First-principles data

According to EAM (force field), the (101̄1) rhombohedral Al₄Co₃ surface in #166 (10.2 Å slab) has a surface energy γ of 2.42 J m⁻². At the DFT (PBEsol) level, orthorhombic CuAlTe₂ (copper aluminum telluride) in #43 shows a hole effective mass (harmonic mean over directions) of 0.245 m_e. According to hybrid DFT (HSE06), the (101̄0) hexagonal ZnCaGe surface in #189 (6.0 Å slab) (remark: doubtful: it includes the strain energy of another functional's geometry) has a surface energy γ of 1.17 J m⁻². At the r2SCAN+D3(BJ)-ATM level, a neutral Ti vacancy (site 2 of 3) in Ti5In6 in Immm (33-atom cell, Ti-rich) shows a ΔEf of -0.57 eV. According to DFT (r2SCAN), monoclinic Y₃Se₂S₂ in #12 has an atomic volume of 25.5 Å³/atom. At the PET-OMat-S (machine-learned potential) level, a V_W⁰ center in tetragonal RhWNb₆ in #139 (32-atom cell, chemical potentials of the pure elements) shows a ΔEf of 1.97 eV. According to GAM, C substituting for N in Zr5Al3N in P63/mcm (1 in 4) has an electronic DOS in a window of about ±0.4 eV centered on the Fermi energy of 0.706 states/eV per atom. According to hybrid DFT (HSE06), Mo substituting for Hf (14-fold site) in Hf6CoP2 in P31m (1 in 18) has an electronic DOS in a window of about ±0.4 eV centered on the Fermi energy of 0.445 states/eV per atom. At the DFT (PBEsol) level, tetragonal Ru₃Ta₂Ca in #123 shows an atomic volume of 16.8 Å³/atom. At the DFT (PBEsol) level, Cd substituting for Zn in BeZn3S4 in P-43m (1 in 12) shows a ΔE_sub of 0.57 eV. According to HSE12, monoclinic Nb₂AlLaO₈ in #3 (remark: doubtful) has a hole effective mass (harmonic mean over directions) of 1.219 m_e. According to DFT (r2SCAN), the (110) surface of Sc2FeIn in P4/mmm (9.0 Å film) (remark: doubtful) has an E_vac − EF of 4.04 eV. At the DFT (LDA) level, a Pd_Pt center (site 1 of 3) in monoclinic Pt₂BaP₃ in #14 (1/8 substitution) (remark: doubtful: it includes the strain energy of another functional's geometry) shows a ΔE_sub of 0.38 eV. At the hybrid DFT (HSE06) level, a Ge_Sn⁰ center (4-fold site) in monoclinic Sn₃Ge₂SiN₈ in #8 (28-atom cell, chemical potentials of the pure elements) (remark: doubtful: it includes the strain energy of another functional's geometry) shows a ΔEf of -0.21 eV. At the optPBE-vdW level, Sb substituting for Te (site 5 of 6) in Mg3CdZn2Te6 in P1 (1 in 24) (remark: doubtful: it includes the strain energy of another functional's geometry) shows a ΔE_sub of 1.99 eV. According to DFT (PBEsol), orthorhombic Ru₁₂MoV₃ in #44 (remark: doubtful: the cells may differ in a second way, such as a distortion that only some of them made, so their differences needn't come from the stated change) has an electronic DOS in a window of about ±0.4 eV centered on the Fermi energy of 1.113 states/eV per atom and a formation energy referenced to the P63/mmc phases of VRu₃ and MoRu₃ of 5.279 meV atom⁻¹. At the DFT (PBEsol) level, the (001) surface plane of monoclinic FeNb₂O₆ (ferrous niobate) in #12 (6.0 Å slab) shows an ionization energy of 3.40 eV. According to DFT (PBEsol), orthorhombic Ti₄SiC₂S in #38 has an atomic volume of 12.4 Å³/atom. At the HISS level, the (110) tetragonal PdZrHfMg surface in #99 (9.2 Å slab) (remark: doubtful: it includes the strain energy of another functional's geometry) shows a surface energy γ of 1.70 J m⁻². At the HSE12s level, the (101̄0) trigonal InAg₂ScO₄ surface in #164 (11.2 Å slab) shows an ionization energy of 6.21 eV. According to WC, a film, in (001) orientation, of TiZrSi (around 7 Å in thickness, indices relative to the ordered structure's axes, outermost Zr exchanged for Nb) has an electronic DOS in a window of about ±0.2 eV centered on the Fermi energy of 0.947 states/eV per atom. According to hybrid DFT (HSE06), the (010) orthorhombic GeSi₃C₃Sn surface in #38 (17.2 Å slab) (remark: doubtful: it includes the strain energy of another functional's geometry) has a surface energy γ of 1.56 J m⁻². At the DFT (r2SCAN) level, an I_At center (site 1 of 4) in monoclinic CdAt₃ in #5 (1/24 substitution) shows a calculated largest energy gap near the Fermi level of 1.762 eV and a calculated E_gap (HOMO-LUMO) of 1.762 eV. At the r2SCAN+SOC level, a Cᵢ⁰ center in tetragonal In₃Ti in #139 (36-atom host supercell, Ti-rich regime) (remark: doubtful: it includes the strain energy of another functional's geometry) shows a ΔEf of 1.13 eV. According to BLYP, a Cr_Fe⁰ center in cubic RhFe₄Cr in #216 (supercell of 24 atoms) (remark: doubtful) has an electronic DOS in a window of about ±0.4 eV centered on the Fermi energy of 1.022 states/eV per atom, a spin polarization near the Fermi level of -2.80 %, a net spin magnetisation per cell of 20.89 μB and a maximum site-projected spin moment of 2.899 μB. At the DFT (r2SCAN) level, a Nb_Ti center in a sheet of Sn₂TiS₆ (1/4 substitution) shows an a of 6.287 angstrom, a vertical distance between the top and bottom atoms of 2.869 angstrom, an average bond length at the dopant site (6 nearest neighbors) of 2.486 angstrom and a per-atom area change ΔA/A0 of 0.745 %. At the optPBE-vdW level, the (10-11) surface of BaMg2Ag2Ga2 in R-3m (7.8 Å film) shows an electronic DOS in a window of about ±0.2 eV centered on the Fermi energy of 0.559 states/eV per atom. At the rev-vdW-DF2 level, a Ta_Ba center in rhombohedral barium bismuth oxide in #148 (1/8 substitution) (remark: doubtful: it includes the strain energy of another functional's geometry) shows a ΔE_sub of -1.48 eV. According to hybrid DFT (HSE06), As substituting for O (next to 1 Ru) in layered perovskite Sr2RuO4 in I4/mmm (1 in 20) (remark: doubtful: the cells may be in different spin or electronic states, so their differences needn't come from the stated change) has an electronic DOS in a window of about ±0.4 eV centered on the Fermi energy of 0.404 states/eV per atom. At the MACE-MPA-0 (machine-learned potential) level, orthorhombic Rh₅NiMnTa in #47 shows an atomic volume of 14.2 Å³/atom. At the DFT (PBEsol) level, trigonal Al₂Ta₄CN in #164 shows an electronic DOS in a window of about ±0.2 eV centered on the Fermi energy of 0.273 states/eV per atom, a shear modulus (VRH average) of 124.6 GPa, a Hill Young's modulus EH of 313.1 GPa, a stiffness matrix element C11 of 353.8 GPa, a stiffness matrix element C12 of 142.7 GPa and a stiffness matrix element C13 of 144.3 GPa. At the HSEsol+SOC level, the (112̄0) trigonal IrLiRb₂H₆ surface in #164 (8.9 Å slab) (remark: doubtful: it includes the strain energy of another functional's geometry) shows a surface energy γ of 0.35 J m⁻².